{"formula": "(100) ordered Ga₀.₄Al₀.₆P₀.₄As₀.₆ surface", "sg": "#44", "case": "d_slab = 6.0 Å", "xc": "DFT (PBEsol)", "ionization energy [eV]": 5.27}
{"formula": "(11-20) ZnSiN₂ surface", "sg": "#160", "case": "d_slab = 7.7 Å", "xc": "DFT (PBE)", "ionization energy [eV]": 5.52}
{"formula": "ordered InTe₀.₅Se₀.₂₅S₀.₂₅", "sg": "#6", "case": "two-dimensional (2D) nanosheet, layer count 1", "xc": "PBE+D3(BJ)", "ionization energy [eV]": 5.69}
{"formula": "(001) LuScO₃ surface", "sg": "#12", "case": "d_slab = 11.7 Å", "xc": "PW91", "ionization energy [eV]": 6.12}
{"formula": "Si2CO2", "sg": "I-4m2", "case": "sheet, 3 layers", "xc": "r²SCAN+rVV10", "ionization energy [eV]": 7.43}
{"formula": "ordered Sn₀.₅Ge₀.₅SSe", "sg": "#6", "case": "two-dimensional (2D) nanosheet, layer count 1", "xc": "HSE06@PBE", "remark": "doubtful", "ionization energy [eV]": 6.57}
{"formula": "GaTe", "case": "two-dimensional (2D) nanosheet", "xc": "DFT (PBE)", "ionization energy [eV]": 5.27}
{"formula": "Zr₃SeS₅", "case": "two-dimensional (2D) nanosheet", "xc": "DFT (PBE)", "ionization energy [eV]": 6.37}
{"formula": "(11-20) ordered In₀.₂Ga₀.₄Al₀.₄As surface", "sg": "#160", "case": "d_slab = 6.1 Å", "xc": "DFT (PBEsol)", "ionization energy [eV]": 5.14}
{"formula": "(11-20) ordered Sn₀.₂₅Si₀.₂₅Ge₀.₅ surface", "sg": "#160", "case": "H-terminated 8.2 Å slab", "xc": "DFT (PBEsol)", "ionization energy [eV]": 4.52}
{"formula": "(110) NaNO₂ surface", "sg": "#44", "case": "d_slab = 5.9 Å", "xc": "r2SCAN meta-GGA", "ionization energy [eV]": 6.08}
{"formula": "diamond cubic Si", "sg": "Fd-3m", "case": "(111) surface, 15.7 Å film, hydrogen-capped", "xc": "DFT (PBE)", "ionization energy [eV]": 4.75}
{"formula": "PtSnS₂Se₂", "sg": "#12", "case": "two-dimensional (2D) nanosheet, layer count 1", "xc": "PBE+D3(BJ)", "ionization energy [eV]": 5.43}
{"formula": "(11-20) ordered AlP₀.₅As₀.₅ surface", "sg": "#156", "case": "d_slab = 9.9 Å", "xc": "DFT (PBEsol)", "ionization energy [eV]": 5.59}
{"formula": "(11-20) NaK₂Cl₃ surface", "sg": "#164", "case": "d_slab = 6.5 Å", "xc": "HSE06@PBE", "ionization energy [eV]": 6.80}
{"formula": "AlSb", "case": "(110)-cut slab, around 9 Å in thickness", "xc": "r2SCAN meta-GGA", "ionization energy [eV]": 5.12}